Calculated properties

PBEsol (partly with r2SCAN force constants) + T-matrix and Boltzmann transport predicts that the Hf_{C} defect in 4H-silicon carbide in P6_3mc (4H, C h-site, q = 0, off-site relaxed Hf, akin to an interstitial plus adjacent vacancy, n_def = 1 × 10^20 cm^-3, BTE-RTA, T = 300 K) (remark: the same calculation in r2SCAN missed its lab check; from a small supercell, whose images affect the defect strongly; rough, as it relaxed to another structure than r2SCAN's; that move may be an artifact of one k-point; rough, as its distortion may be an artifact of one k-point) has a phonon frequency at 50% cumulative lattice thermal conductivity of 5.0 THz and a MFP at the 50% point of the phonon thermal conductivity accumulation function of 50 nm.